Compound & Case & Theory & Rh 4d character of the added electron's orbital in the geometry-optimised anion [%] & C 2p character of the added electron's orbital in the geometry-optimised anion [%] & N 2p character of the added electron's orbital in the geometry-optimised anion [%] & rms radius of the added electron's orbital at the anion equilibrium geometry [angstrom] \\
\hline
gaseous RhCp(NCMe) & name: (acetonitrile)(cyclopentadienyl)rhodium & ωB97M-V//ωB97X-D3(BJ) & 59 & 32 & 7 & 1.8 \\